DFT results

* Mg2HgZnTe4 (Pmm2), -0.8% biaxial strain in the (100) plane: PBE0 calculated band gap 2.46 eV
* NBrCl (P-1), +2.4% biaxial strain in the (100) plane: GW (G0W0 from HSE06) calculated band gap 5.04 eV
* Ca6S5Se (C2/m), -3% uniaxial strain along [100], other dimensions held: evGW0@r2SCAN calculated band gap 4.22 eV
* MoNi2 (Cmcm), on the lattice of MoRh2: HSE06 calculated band gap 0.00 eV
* InAl5As6 (R3): r2SCAN calculated band gap 1.94 eV
* chalcopyrite copper aluminum diselenide, +2.25% uniaxial strain along [110], other dimensions held: HSE06 calculated band gap 2.18 eV; vs expt.: unstrained CuAlSe2 (chalcopyrite, I-42d): band gap = 2.67 eV
* Ba3B2Ti3O12 (P-62m): HSE06 calculated band gap 3.74 eV
* Cu2GeSTe2 (Cm): HSE06 calculated band gap 0.00 eV